Q: What does DFT (PBEsol) give for Ti2Co in #140?
A: The density of states within about 0.2 eV of the Fermi level is 1.360 states/eV per atom.

Task: estimate the DFT-LDA result for ordered Sn0.125Ge0.625Si0.25 in #35 (+4.5% biaxial strain parallel to (001), zero out-of-plane strain).
Answer: density of states within about 0.2 eV of the Fermi level 0.052 states/eV per atom, energy relative to the unstrained cell 43.42 meV/atom and mean in-plane stress, positive in tension 6.003 GPa

Q: What does r2SCAN-L give for SrLaAu2P2 in P-3m1 (-3.6% uniaxial strain along [11-20])?
A: The density of states within about 0.2 eV of the Fermi level is 0.353 states/eV per atom.

Q: What does DFT (PBEsol) give for TiRu2RhAl2 in #65 (under uniaxial strain of -1.2% in the [010] direction)?
A: The density of states within about 0.2 eV of the Fermi level is 0.415 states/eV per atom, the energy relative to the unstrained cell is 1.725 meV/atom and the uniaxial stress, positive in tension is -3.398 GPa.

Task: estimate the TM result for CdMgTe2 in P4/mmm.
Answer: density of states within about 0.2 eV of the Fermi level 0.287 states/eV per atom and mean Fermi velocity 3.846 10⁵ m/s

Q: What does DFT-LDA give for MnFe2ZnN in #123 ((110) plane strained biaxially by -1%)?
A: The density of states within about 0.2 eV of the Fermi level is 0.991 states/eV per atom, the spin polarisation near the Fermi level is -11.40 % and the largest spin moment on one atom is 2.201 μB.

Task: estimate the LAK result for cubic BaMoO3 (under uniaxial strain of -3% in the [111] direction).
Answer: density of states within about 0.2 eV of the Fermi level 0.413 states/eV per atom, energy relative to the unstrained cell 9.413 meV/atom and uniaxial stress, positive in tension -7.249 GPa

Task: estimate the r2SCAN+SOC result for MgYPt2 in #123.
Answer: density of states within about 0.2 eV of the Fermi level 0.294 states/eV per atom and mean Fermi velocity 7.139 10⁵ m/s

Task: estimate the MS2 result for Sr2CdSi in #38.
Answer: density of states within about 0.2 eV of the Fermi level 0.614 states/eV per atom and mean Fermi velocity 2.595 10⁵ m/s

Q: What does r2SCAN meta-GGA give for LuRu3B in #221?
A: The density of states within about 0.2 eV of the Fermi level is 1.283 states/eV per atom.

Task: estimate the r2SCAN+SOC result for B19 VPt.
Answer: density of states within about 0.2 eV of the Fermi level 0.959 states/eV per atom and mean Fermi velocity 3.125 10⁵ m/s

Task: estimate the rev-vdW-DF2 result for LaYCu2Ga2 in #164 (in the LaYCu2Si2 lattice).
Answer: density of states within about 0.2 eV of the Fermi level 0.855 states/eV per atom

Q: What does DFT-LDA give for MoVW2 in #216?
A: The density of states within about 0.2 eV of the Fermi level is 0.455 states/eV per atom and the mean Fermi velocity is 7.147 10⁵ m/s.

Q: What does DFT-LDA give for Sc5Co4Ni in #123 (+2.4% strain along the [100] axis, no transverse cell relaxation)?
A: The density of states within about 0.2 eV of the Fermi level is 0.665 states/eV per atom, the spin polarisation near the Fermi level is 8.60 % and the largest spin moment on one atom is 0.206 μB.

Task: estimate the HSE06 hybrid DFT result for ordered HfZn0.5Cd0.5 in #123 (in the Hf2ZnIn lattice).
Answer: density of states within about 0.2 eV of the Fermi level 0.678 states/eV per atom and mean Fermi velocity 4.416 10⁵ m/s

Q: What does HSE06 hybrid DFT give for ordered Ba0.5Ca0.5NbO3 in #225 (P = 7.5 GPa)?
A: The density of states within about 0.2 eV of the Fermi level is 0.195 states/eV per atom.

Q: What does r2SCAN meta-GGA give for Ti3Ir2NiInAl2 in #38?
A: The density of states within about 0.2 eV of the Fermi level is 0.239 states/eV per atom.

Q: What does HLE17 give for CdSnGe2P4 in #82?
A: The density of states within about 0.2 eV of the Fermi level is 0.289 states/eV per atom.

Q: What does MS1 give for Ta2VC2 in #166?
A: The density of states within about 0.2 eV of the Fermi level is 0.367 states/eV per atom.

Q: What does WC give for HfTiTaN3 in #107?
A: The density of states within about 0.2 eV of the Fermi level is 0.349 states/eV per atom.

Task: estimate the r2SCAN meta-GGA result for ScMo5 in #12 ((001) plane strained biaxially by +1.5%).
Answer: density of states within about 0.2 eV of the Fermi level 0.661 states/eV per atom, energy relative to the unstrained cell 8.700 meV/atom and mean in-plane stress, positive in tension 5.554 GPa

Task: estimate the PBEsol+SOC result for VSe2 in P42/mnm.
Answer: density of states within about 0.2 eV of the Fermi level 0.863 states/eV per atom, largest spin moment on one atom 0.253 μB and largest orbital moment on one atom, in size 0.004 μB

Q: What does HSE06 hybrid DFT give for rubidium hexafluorotungstate(V) in #148 (remark: doubtful: the cells may be in different spin or electronic states, so their differences needn't come from the stated change)?
A: The density of states within about 0.2 eV of the Fermi level is 0.665 states/eV per atom.

Task: estimate the DFT-LDA result for MnNi3S4 in #215 (-2.25% biaxial strain parallel to (110), zero out-of-plane strain).
Answer: density of states within about 0.2 eV of the Fermi level 0.542 states/eV per atom